Calculated properties

formula; case; theory; remark; result
surface reaction AlH₃F_ads → AlH₂F_ads + H_ads on RuAl(110), Al/Ru termination; -; optB88-vdW//rev-vdW-DF2; this method puts whole depositions too far uphill; Δ_rE for separately adsorbed species -0.83 eV
H₂PO₄⁻-induced splitting of Si(OSiH₃)(OH)₂-OH (SiO₂ model cluster) at its Si–O bond under aqueous conditions; associative attack at 1 molar etchant, with 3 more water molecules included explicitly; ωB97M-V/C-PCM//B3LYP-D4; this method missed its lab check; "maximum Gibbs energy rise from the reactants or any minimum to a later transition state at 25 °C 42.8 kJ mol⁻¹; log10 of the Eyring rate constant per bond (s⁻¹) at 25 °C and 1 M etchant 5.3"
corundum (aluminum oxide); La-Zr pair (LaAl–ZrAl), charge +2, spin 1/2, about C1 symmetry, nucleus: O with 4 Al at 1.83 to 1.97 Å, 2.73 Å from the atom with the most spin; DD-PBE0 on HSE06 geometries; -; "isotropic part of the ¹⁷O hyperfine tensor -4.58 MHz; electron–nuclear dipolar coupling constant T for ¹⁷O (A∥ = A_iso + 2T) -4.50 MHz; eQV_zz/h at the ¹⁷O nucleus 2.20 MHz; net spin within the atom's Voronoi cell 0.023 electrons"
monoclinic hafnia; In-Li pair (In_Hf–Liᵢ), charge +1, spin 1/2, about C1 symmetry, nucleus: Hf with 7 O at 2.05 to 2.24 Å, 3.56 Å from the atom with the most spin; hybrid DFT (HSE06); the isotropic part lacks core polarization; "isotropic hyperfine coupling constant of ¹⁷⁷Hf -11.9 MHz; ¹⁷⁷Hf dipolar HFC A_dip (A∥ = A_iso + 2A_dip) -0.46 MHz"